Calculated properties

adsorbate-free Ru(101̄0), recoil ejection of Ru from the surface, kick along the outward normal to the Ru atom, which has 8 Ru-Ru bonds to the surface and is outermost, 0.92 nm² cell at 0 K, one trajectory after a recoil of 8.388 eV; r²SCAN molecular dynamics; height of the Ru atom above its initial position at 150.46 fs 3.53 Å; height of the Ru atom above its initial position at 198.46 fs 4.06 Å